Simulation summary

Within r2SCAN+D3, the (0001) surface of Mo4BS8Br3 (P-6) is found to have a specific surface energy of 0.14 J/m^2.

HgAs4 (P41212) was studied in r²SCAN, where its calculated VBM–CBM gap equals 0.15 eV.

IrP2 (P21/c, monoclinic) (carriers: holes, per-atom: 0.1) was studied in r²SCAN, where its r2SCAN-calculated critical temperature for superconductivity at a hole doping level of 0.1 per atom equals 13.6 K, its Tc (anisotropic, r2SCAN, 0.1 holes/atom) equals 15.8 K, its r2SCAN electron-phonon coupling constant λ at a doping of 0.1 holes per atom equals 0.84 and its Allen–Dynes log-average phonon frequency (0.1 holes/atom, r2SCAN) equals 23.5 meV.

Mg5SiSb (P4/mmm, tetragonal) was studied in r2SCAN, from the optical spectrum, where its Drude plasma energy ħω_p equals 5.95 eV.

Within PBE0, Ba4Ca2Si3O9(CN2)3 (C2/c) is found to have a magnetic moment of 0.00 Bohr magnetons per atom.

Within r²SCAN, a Li4ZnGa2(041) slab (Cmcm, orthorhombic) is found to have a WF of 2.82 eV.

AgTe (Fm-3m) was studied in r2SCAN+rVV10, where its ρ_calc equals 8.07 g cm⁻³, its signed distance to the hull of all other phases (positive above) equals 37 meV/atom, its E_coh per atom equals 2.86 eV atom⁻¹ and its total DOS at the Fermi energy equals 0.51 per eV per atom. In the lab, AgTe (empressite, Pnma) shows a density of 7.51 g/cm³ (298 K, specific gravity).

Within HSE, Li2CdZn2Ge3P4S4 (P-4, tetragonal) is found to have a volume of 20.7 Å³ per atom.